| crystal | space group | system | theory | remark | magnetic moment [μ_B/atom] |
|---|---|---|---|---|---|
| In3Mn2FeO9 | Cmc21 | - | r²SCAN | - | 0.00 |
| FeNi5O6 | C2/m, no. 12 | +2% (001) biaxial strain | GGA-PBE | not the ground state; doubtful | 1.16 |
| Mn3PtTe4 | C2/m | spins ferromagnetic | DFT-LDA | - | 1.24 |
| WVSe2Te2 | P-6m2 | - | DFT-LDA | - | 0.14 |